Calculations on F solute at the fcc Cu Σ3 (111)[1-10] STGB (coherent twin) (1.51 solute atoms per nm²) with GGA-PBEsol (remark: the same calculation in r2SCAN missed its lab check; the solute's site lies off the boundary plane) yield a segregation energy from its most stable site in bulk Cu (negative if bound) (most stable site) of 0.00 eV.